Calculated properties

derived from AMSET without the carriers' screening of phonons (r2SCAN's bands fitted to HSE06's, with spin-orbit coupling), and from the phonons' Boltzmann equation (r2SCAN+rVV10) run on Al1 In1 Li2 Te4 in I-4 finished: maximum p-type thermoelectric figure of merit at 600 K (κL scaled from 300 K) = 0.265
derived from AMSET without the carriers' screening of phonons (r2SCAN's bands fitted to HSE06's, with spin-orbit coupling), and from the phonons' Boltzmann equation (r2SCAN) run on S1 Te1 Zn2 in I-42d, temperature: 600, bands: hse06, carriers: holes, doping: 19 finished: maximum p-type thermoelectric figure of merit at 600 K (κL scaled from 300 K) = 0.081
derived from AMSET without the carriers' screening of phonons (r2SCAN's bands fitted to HSE06's, with spin-orbit coupling), and from the phonons' Boltzmann equation (r2SCAN+rVV10) run on orthorhombic perovskite CaZrS3 finished: maximum p-type thermoelectric figure of merit at 600 K (κL scaled from 300 K) = 0.158
derived from AMSET without the carriers' screening of phonons (r2SCAN's bands fitted to HSE06's, with spin-orbit coupling), and from the phonons' Boltzmann equation (r2SCAN+rVV10) run on Cu2InGaTe4 in I-4 finished: maximum p-type thermoelectric figure of merit at 600 K (κL scaled from 300 K) = 0.338
derived from AMSET without the carriers' screening of phonons (r2SCAN's bands fitted to HSE06's, with spin-orbit coupling), and from the phonons' Boltzmann equation (r2SCAN) run on Al1 Cd2 Cu1 S4 in I-4, temperature: 600, bands: hse06, carriers: holes, doping: 19 finished: maximum p-type thermoelectric figure of merit at 600 K (κL scaled from 300 K) = 0.229
derived from AMSET without the carriers' screening of phonons (r2SCAN's bands fitted to HSE06's, with spin-orbit coupling), and from the phonons' Boltzmann equation (r2SCAN) run on K2 O2 Pt1 in Immm finished: maximum p-type thermoelectric figure of merit at 600 K (κL scaled from 300 K) = 0.0307
derived from AMSET without the carriers' screening of phonons (r2SCAN's bands fitted to HSE06's, with spin-orbit coupling), and from the phonons' Boltzmann equation (r2SCAN) run on CuAlSeS in Cc, temperature: 300 finished: maximum p-type thermoelectric figure of merit at 600 K (κL scaled from 300 K) = 0.195
derived from AMSET without the carriers' screening of phonons (r2SCAN's bands fitted to HSE06's, with spin-orbit coupling), and from the phonons' Boltzmann equation (r2SCAN+rVV10) run on Sr4Se3S in R-3m finished: maximum p-type thermoelectric figure of merit at 600 K (κL scaled from 300 K) = 0.0342
derived from AMSET without the carriers' screening of phonons (r2SCAN's bands fitted to HSE06's, with spin-orbit coupling), and from the phonons' Boltzmann equation (r2SCAN+rVV10) run on In1 S6 Sc3 in R3 finished: maximum p-type thermoelectric figure of merit at 600 K (κL scaled from 300 K) = 0.192
derived from AMSET without the carriers' screening of phonons (r2SCAN's bands fitted to HSE06's, with spin-orbit coupling), and from the phonons' Boltzmann equation (r2SCAN) run on In1 Rb1 Te2 in I4/mcm finished: maximum p-type thermoelectric figure of merit at 600 K (κL scaled from 300 K) = 0.519
derived from AMSET without the carriers' screening of phonons (r2SCAN's bands fitted to HSE06's, with spin-orbit coupling), and from the phonons' Boltzmann equation (r2SCAN+rVV10) run on inverse perovskite Sr3SbN finished: maximum p-type thermoelectric figure of merit at 600 K (κL scaled from 300 K) = 0.167
derived from AMSET without the carriers' screening of phonons (r2SCAN's bands fitted to HSE06's, with spin-orbit coupling), and from the phonons' Boltzmann equation (r2SCAN+rVV10) run on Mg4Se3S in R3m finished: maximum p-type thermoelectric figure of merit at 600 K (κL scaled from 300 K) = 0.0345
derived from AMSET without the carriers' screening of phonons (r2SCAN's bands fitted to HSE06's, with spin-orbit coupling), and from the phonons' Boltzmann equation (r2SCAN) run on Al2 S3 in R-3c finished: maximum p-type thermoelectric figure of merit at 600 K (κL scaled from 300 K) = 0.118
derived from AMSET without the carriers' screening of phonons (r2SCAN's bands fitted to HSE06's, with spin-orbit coupling), and from the phonons' Boltzmann equation (r2SCAN+rVV10) run on K2 Mg1 Sn1 Te4 in I-42m finished: maximum p-type thermoelectric figure of merit at 600 K (κL scaled from 300 K) = 0.653
derived from AMSET without the carriers' screening of phonons (r2SCAN's bands fitted to HSE06's, with spin-orbit coupling), and from the phonons' Boltzmann equation (r2SCAN+rVV10) run on Cd1 Ga1 Sb1 Te1 in Pca2_1, temperature: 600, bands: hse06, carriers: holes, doping: 19 finished: maximum p-type thermoelectric figure of merit at 600 K (κL scaled from 300 K) = 0.405
derived from AMSET without the carriers' screening of phonons (r2SCAN's bands fitted to HSE06's, with spin-orbit coupling), and from the phonons' Boltzmann equation (r2SCAN+rVV10) run on Cs2 Se3 Te1 in P2_1/c finished: maximum p-type thermoelectric figure of merit at 600 K (κL scaled from 300 K) = 0.171
derived from AMSET without the carriers' screening of phonons (r2SCAN's bands fitted to HSE06's, with spin-orbit coupling), and from the phonons' Boltzmann equation (r2SCAN+rVV10) run on Bi2 S1 Se2 in Pnma finished: maximum p-type thermoelectric figure of merit at 600 K (κL scaled from 300 K) = 0.266
derived from AMSET without the carriers' screening of phonons (r2SCAN's bands fitted to HSE06's, with spin-orbit coupling), and from the phonons' Boltzmann equation (r2SCAN) run on chalcopyrite-type CuPN2 finished: maximum p-type thermoelectric figure of merit at 600 K (κL scaled from 300 K) = 0.113
derived from AMSET without the carriers' screening of phonons (r2SCAN's bands fitted to HSE06's, with spin-orbit coupling), and from the phonons' Boltzmann equation (r2SCAN) run on hexagonal antiperovskite Ba3BiN finished: maximum p-type thermoelectric figure of merit at 600 K (κL scaled from 300 K) = 0.338
derived from AMSET without the carriers' screening of phonons (r2SCAN's bands fitted to HSE06's, with spin-orbit coupling), and from the phonons' Boltzmann equation (r2SCAN) run on Cu2 S2 Se2 Si1 Zn1 in C2 finished: maximum p-type thermoelectric figure of merit at 600 K (κL scaled from 300 K) = 0.331
derived from AMSET without the carriers' screening of phonons (r2SCAN's bands fitted to HSE06's, with spin-orbit coupling), and from the phonons' Boltzmann equation (r2SCAN) run on MgCdSi2As4 in I-4 finished: maximum p-type thermoelectric figure of merit at 600 K (κL scaled from 300 K) = 0.241